{"compound": "InGaAlP2As", "space_group": "Cm", "method": "sX-LDA", "computed electronic band gap [eV]": 1.35}
{"compound": "CaSnSe2", "space_group": "R-3m", "method": "LDA", "remark": "doubtful: it includes the strain energy of another functional's geometry", "ΔE_f [eV per atom]": -1.19}